Crystal; Space group; Method; Formation energy per atom [eV atom⁻¹]
Ba2AgAsO6; I4/m; PBEsol; -1.71